Formula	System	Functional	Remark	q for all EF within the Si band gap [e]
regular Hf atom (as a self-trapping site) near the interface of HfO2/SiO2 on Si(110)	amorphous SiO₂ at its second interface with HfO₂ (interface 3), 0.5 Å into the SiO₂, O coordination 5	TASK	one site in one model; shallow levels aren't counted	0.00